Simulation summary

Calculations on orthorhombic As2 Cr1 [Cmc2$_1$, No. 36] with PBEsol+SOC (remark: doubtful: it includes the strain energy of another functional's geometry) yield a ΔE relative to C2/m of 52.83 meV per atom.
With hybrid DFT (HSE06), we obtain for AgAuSn [F-43m] (remark: doubtful: it includes the strain energy of another functional's geometry) a heat of formation of -0.05 eV/atom.
With DFT (r2SCAN), we obtain for triclinic B1 C2 Re2 Sc2 [P1, No. 1] an average DOS within approximately ±0.4 eV of the Fermi level of 0.378 states/eV per atom.
With SevenNet-0 (machine-learned potential), we obtain for rhombohedral Al4 Co1 Cu2 [R-3m, No. 166] a C$_{44}$ of 43.11 GPa, a Poisson's ratio (Hill) of 0.360, a v$_L$ (polycrystal) of 5.788 km/s, a transverse sound velocity v$_t$ of the polycrystalline aggregate of 2.709 km/s and a θ$_D$ from elastic constants of 378.8 K.
With HSE12, we obtain for monoclinic Cl1 I5 K2 Na4 [C2/m, No. 12] (on the lattice of Na4Ag2I5Cl) a theoretical minimum direct energy gap of 5.048 eV.
Calculations on monoclinic Mg2 N3 Ta1 [C2/c, No. 15] (+0.75% uniaxial strain along [010]) with hybrid DFT (HSE06) yield a theoretical bandgap of 2.65 eV.
Calculations on cubic Ge1 Mg2 O4 [Fd-3m, No. 227] (at 2.5 GPa) with WC (remark: doubtful) yield a hole conductivity effective mass (directional harmonic mean) of 0.880 m_0.
With HISS, we obtain for CH3N3O2Se [P-1] (+1.6% biaxial strain in the (010) plane) (remark: doubtful) a conduction-band effective mass of 3.90 m_0.
Calculations on tetragonal La1 N1 Sr1 [P4/nmm, No. 129] with SevenNet-0 (machine-learned potential) (remark: doubtful: it relaxed to a cell whose proportions differ from the given one's by over 8%) yield a volume of 33.3 Å³ per atom.
With PBEsol+DMFT, we obtain for tetragonal Al5 Co1 Ir4 [P4/mmm, No. 123] (+2.4% biaxial strain in the (001) plane) a largest lasting magnetic moment of any d shell in the paramagnetic regime of 0.313 μB, a max. d-shell μ$_{inst}$ of 1.362 μB and a ratio of the quasiparticle effective mass to the band mass of 1.431.
With MACE-MPA-0 (machine-learned potential), we obtain for La2Pd4P3 [I-4m2] (remark: without LO-TO splitting) a highest-frequency Γ mode without LO–TO splitting of 310 cm^-1.
With DFT (r2SCAN), we obtain for monoclinic Al1 Ga1 In1 Sb3 [Cm, No. 8] (+1.5% uniaxial strain along [001]) a theoretical minimum direct energy gap of 0.617 eV.
With DFT (LDA), we obtain for GeTe [I4/mmm] an average DOS within approximately ±0.2 eV of the Fermi level of 0.273 states/eV per atom and an average band velocity magnitude at E$_F$ of 8.015 10⁵ m/s.
Calculations on Sc4TiCd5 [P4/mmm] (-1% biaxial strain in the (110) plane) with hybrid DFT (HSE06) yield an average DOS within approximately ±0.2 eV of the Fermi level of 0.525 states/eV per atom, a near-E$_F$ spin polarization of -3.51 % and a largest local spin magnetic moment μ$_{spin}$ of 1.164 μB.
Calculations on triclinic Li3 Na1 O4 Pt1 [P1, No. 1] (Cm order with 54% unlike pairs) with DFT (r2SCAN) yield a volume of 10.7 Å³ per atom.
Calculations on MnGa2SbO8 [Cmmm] with hybrid DFT (HSE06) yield a heat of formation of -1.49 eV/atom.
Calculations on orthorhombic B1 C1 Zr2 [Cmcm, No. 63] with DFT (r2SCAN) yield a bulk modulus K of 200 GPa.
Calculations on MgCdNi4Ga2 [Cmmm] with MACE-MPA-0 (machine-learned potential) yield a bulk modulus K of 126 GPa.
Calculations on trigonal I2 Se1 Sr2 [P-3m1, No. 164] with r²SCAN+rVV10 yield a hole conductivity effective mass (directional harmonic mean) of 0.696 m_0 and a median photon energy of the optical transitions of 7.015 eV.
Calculations on hexagonal Ba1 Ge1 Pt2 [P6$_3$/mmc, No. 194] with SevenNet-l3i5 (machine-learned potential) yield a bulk modulus K of 87 GPa.
Calculations on orthorhombic Hf2 Te1 [Cmcm, No. 63] (on the lattice of Ti2Te) with hybrid DFT (HSE06) yield an average DOS within approximately ±0.2 eV of the Fermi level of 0.359 states/eV per atom.
Calculations on Co5AlSi4 [P4/mmm] with hybrid DFT (HSE06) yield an average DOS within approximately ±0.2 eV of the Fermi level of 0.113 states/eV per atom and a largest local spin magnetic moment μ$_{spin}$ of 0.993 μB.
Calculations on rhombohedral As1 Sb1 Sc2 [R-3m, No. 166] with DFT (r2SCAN) yield a bulk modulus K of 80 GPa.
With N12, we obtain for trigonal Ba1 O6 P1 W1 [P312, No. 149] a volume of 13.5 Å³ per atom.